Simulation summary

1. methylated amorphous SiO2 (a model of SiOCH), with 2.8 Si-CH3 and 1.4 OH per nm², carrying the product of O-H* + Ru(C6H6)(chd) → O-Ru(C6H6)(chd·H)*, reaction Ru(C6H6)(chd·H)* + H2 → Ru(chd·H)(H2)* + C6H6 (with further changes of bonds), 1.45 nm² supercell, gas pressure 10 Pa: transition-state theory on HSE06-D3(BJ)//r2SCAN+rVV10 (remark: not checked against measurements; a lower path may exist; one patch of a glass that a learned potential made; the slab may have a lower form) k_B T² d ln k/dT for the reaction from the adsorbed state at 250 °C 1.05 eV, decadic logarithm of the rate coefficient in s⁻¹ for reaction out of the adsorbed state at 250 °C 2.1, log10 of the reaction probability at 250 °C -10.8
2. Ru (P63/mmc), Ti on Ru's site at the I2 stacking fault on (0001): DFT-r2SCAN Bader charge on Ti at the site closest to the fault plane 1.46 e, distance between titanium and its closest atom, for Ti on the site nearest the fault plane 2.68 Å, net atomic charge of Ti from Bader analysis, far from the fault 1.45 e, nearest-neighbor distance of Ti far from the fault 2.656 Å, relaxation volume Ω_rel in the bulk-like region distant from the fault 1.9 Å³
3. clean Mo(110) surface, reaction [C6H17N2Si]* + Mo(PhEt)2 → [C6H17N2Si]Mo(PhEt)* + PhEt (Mo(PhEt)2 = bis(ethylbenzene)molybdenum) at a full inhibitor layer of bis(dimethylamino)dimethylsilane (bound by SiMe2(NMe2)2 → SiC6H17N2* + ½ H2; 2.0 per nm²), A = 1.54 nm² per cell: rev-vdW-DF2//r2SCAN+rVV10 (remark: not checked against measurements; a structure isn't fully relaxed) E(separated products) − E(separated reactants) 2.40 eV
4. Ir (Fm-3m, no. 225), vacancy-mediated migration of Si, substituting for Ir, as a complex with a vacant Ir site: PBEsol on r2SCAN geometries (remark: the same calculation in r2SCAN missed its lab check on differences between solutes) diffusion activation energy at the equilibrium vacancy concentration 3.60 eV, activation energy of diffusion at a fixed vacancy concentration 1.76 eV
5. gaseous HfF2⁻, doublet, anion of: hafnium difluoride: ωB97X-D3(BJ) energy of zero-point vibrations 0.068 eV
6. ZnInGaO4 (R3m, no. 160), Ca-on-In substitution (Ca_In): DFT-r2SCAN minimum Ca–O interatomic distance in charge state 0 2.30 Å, off-centre displacement of the Ca atom at charge 0 0.02 Å, minimum Ca–O interatomic distance in charge state -1 2.32 Å, off-centre displacement of the Ca atom at charge -1 0.00 Å
7. MoSi2 (I4/mmm, no. 139), Si vacancy migration, self-diffusion: optB86b-vdW on r2SCAN geometries (remark: not checked against measurements; activation energies built on it missed their lab check) barrier to migration parallel to the (001) plane 0.51 eV, upper bound on the 3D migration barrier 1.05 eV
8. amorphous Al2O3 with 7.2 OH/nm², reaction O-H* + MoOCl4 → O-MoOCl3* + HCl at a full inhibitor layer of (dimethylamino)trimethylsilane (bound by SiMe3(NMe2) + H* → SiC3H9* + C2H7N; 2.7 per nm²), A = 1.11 nm² per cell: r2SCAN+rVV10 (remark: one patch of a glass that a learned potential made; the slab has a lower form) transition-state Bader charge of the reacting O atom -1.20 e, transition-state Bader charge of the reacting H atom 0.35 e, transition-state Bader charge of the reacting Mo atom 2.49 e, transition-state Bader charge of the reacting Cl atom -0.36 e